{"formula": "gaseous PtCl4⁺", "case": "doublet, rearranged, cation of: platinum tetrachloride", "xc": "r²SCAN-D4//ωB97X-D3(BJ)", "remark": "a ground state's spin is unsure", "ΔE_elec (quartet − doublet) [eV]": -0.35}
{"formula": "gaseous SiCl3(NH3)⁻", "case": "singlet, in loosely held pieces, anion of: amminetrichlorosilicon", "xc": "ωB97X-D3(BJ)", "closest Si-Cl distance [Å]": 2.191, "distance between Si and N [Å]": 4.224}
{"formula": "F on O's site in amorphous In-Ga-Zn oxide (In:Ga:Zn = 1:4:1)", "case": "at an O site originally bonded to Ga at 1.81 Å, Ga at 1.87 Å, Zn at 1.94 Å", "xc": "HSE06 (relaxed in HSE06)", "remark": "a learned potential made the glass; not checked against measurements; one site in one model", "reaction energy for filling the oxygen vacancy with ½F2 (charge state 0 → +1, Fermi level at the CBM, negative if favorable) [eV]": -3.75, "reaction energy for filling the oxygen vacancy with ½F2 (charge state +2 → +1, Fermi level at the CBM, negative if favorable) [eV]": -4.39}
{"formula": "gaseous YOBr⁺", "case": "doublet, cation of: bromooxoyttrium", "xc": "ωB97X-D3(BJ)", "zero-point vibrational energy [eV]": 0.065}
{"formula": "missing O atom at the (010) 180° domain wall of ferroelectric orthorhombic HfO2 (space group Pca2₁)", "case": "with the tetragonal pattern reversed and the polar layers in register, which is locally Pbca, charge +2, defect at (0.25, 0.75, 0.25) of the non-polar parent's cell, 3-fold O site, one defect per 53 Å² of wall", "xc": "LDA on r²SCAN+rVV10 geometries", "remark": "not checked against measurements; uncorrected for its images' field, which can attract the wall", "defect–domain-wall binding energy (positive = attractive) [eV]": -0.003, "magnitude of the defect energy difference between the two domains [eV]": 0.000}
{"formula": "amorphous TiO2 with 4.1 OH per nm²", "case": "H2O adsorbed on a full inhibitor layer of 3-hexyne (bound by hexyne + H* → C6H11*; 2.7 per nm²), 1.46 nm² cell", "xc": "transition-state theory on ωB97M-V//r²SCAN+rVV10", "remark": "r2SCAN+rVV10 missed its lab check on layers' densities and losses; one patch of a glass that a learned potential made", "Arrhenius activation energy Ea,des for desorption of the intact molecule, T = 250 °C [eV]": 0.73, "decadic logarithm of the molecular desorption rate constant in s⁻¹ at 150 °C": 7.5, "decadic logarithm of the molecular desorption rate constant in s⁻¹ at 250 °C": 9.2, "decadic logarithm of the molecular desorption rate constant in s⁻¹ at 350 °C": 10.3, "decadic logarithm of the molecular desorption rate constant in s⁻¹ at 450 °C": 11.1}
{"formula": "gas-phase ion-pair formation e⁻ + SiH2(NHtBu)2 → SiH2(NHtBu)⁻ + NHtBu⁺ (rearranged) + e⁻", "xc": "B2GP-PLYP-D3(BJ)//ωB97X-D3(BJ)", "remark": "not checked against measurements", "thermochemical threshold Eth(0 K) [eV]": 8.21}
{"formula": "Bi substituting for Al at the Σ7 (321)[-111] symmetric tilt grain boundary in fcc Al", "case": "one Bi atom per 0.30 nm² of boundary, pulled along its normal at 0 K with the lateral lattice held, 52-site bicrystal 4.9 Å across at its narrowest with boundaries 14 Å apart", "xc": "r2SCAN", "remark": "not checked against measurements", "last normal stress before it first gives way [GPa]": 3.9}
{"formula": "Mo(110)-(2×1)-O (θ = 1/2, 3-fold hollow sites)", "case": "O atom (bonded to C, and to Mo of the surface) of intact adsorbed CO2, coverage 0.89 per nm²", "xc": "RPBE ΔSCF on r²SCAN+rVV10 geometries", "O 1s BE (vs. EF, one-point calibration to experiment) [eV]": 530.54}
{"formula": "β-Si3N4", "sg": "P63/m", "case": "Mg on Si's site, charge -1, Cs symmetry, local vibrational mode: the 3rd highest of 3, mostly of atoms other than the defect's Mg, in a phonon gap", "xc": "r2SCAN", "remark": "may lie within the host's longitudinal optical band", "fractional contribution to the kinetic energy of the mode from one nitrogen atom located 2.00 Å from the defect magnesium": 0.62, "fraction of the mode's kinetic energy on a nearby Si atom (larger contribution of 2 such atoms)": 0.10, "squared amplitude of the normalized mass-weighted eigenvector on a nearby Si atom (smaller value of 2 such atoms)": 0.10, "fraction of the mode's kinetic energy localized on the defect's Mg atom": 0.05}
{"formula": "wurtzite GaN", "case": "nitrogen-site chlorine (Cl_N)", "xc": "r²SCAN with HSE06 band edges", "remark": "a further charge may be stable", "highest stable charge state [e]": 2, "lowest stable net charge [e]": 0.00}
{"formula": "gaseous CdCl2", "case": "name: cadmium dichloride", "xc": "binary-encounter-Bethe (BEB) theory on Hartree-Fock orbitals with an ωB97M-V threshold", "remark": "not checked against measurements", "total EI cross section (12 eV) [Å²]": 0.110, "total EI cross section (15 eV) [Å²]": 1.49, "total EI cross section (20 eV) [Å²]": 3.87, "total EI cross section (30 eV) [Å²]": 6.98, "total EI cross section (50 eV) [Å²]": 9.65, "total EI cross section (70 eV) [Å²]": 10.2}
{"formula": "the gas-phase ion-pair formation e⁻ + AlCl(OEt) → AlCl⁻ + OEt⁺ (rearranged) + e⁻", "xc": "ωB97M-V//ωB97X-D3(BJ)", "remark": "not checked against measurements", "thermochemical threshold Eth(0 K) [eV]": 8.83}
{"formula": "bare Ru(0001) surface", "case": "reaction C2H3O2* + H2 → AcOH + H* at a full inhibitor layer of acetic acid (bound by AcOH → C2H3O2* + ½ H2; 7.6 per nm²), 1.57 nm² cell, gas at 10 Pa", "xc": "transition-state theory on optB88-vdW//r²SCAN+rVV10", "remark": "r2SCAN+rVV10 missed its lab check on layers' densities and losses; includes a rearrangement of the surface", "Ea(from adsorbed state, 250 °C) in the Arrhenius rate law [eV]": 1.42, "log10(k/s⁻¹) from the adsorbed state at 250 °C": -0.9}
{"formula": "the aqueous reaction HCl + Ti(OH)3(OHf(OH)3) → HfCl(OH)3 + Ti(OH)4", "case": "undissociated molecules at 1 mol/L in pure water, no explicit solvent", "xc": "DLPNO-CCSD(T)/CBS//B3LYP-D4 plus ωB97M-V/SMD solvation", "remark": "checked against only a few measurements", "reaction free energy at 25 °C [kJ/mol]": -16.8}
{"formula": "amorphous In-Ga-Zn oxide (In:Ga:Zn = 2:1:1)", "case": "O atom (bonded to 3 In and 1 Ga at 2.05 to 2.31 Å), defect-free, quenched sample 1", "xc": "r2SCAN", "remark": "such values missed their lab check; a learned potential made the glass", "electric quadrupole coupling constant C_Q of the O-17 nucleus [MHz]": -2.65, "EFG tensor asymmetry": 0.85}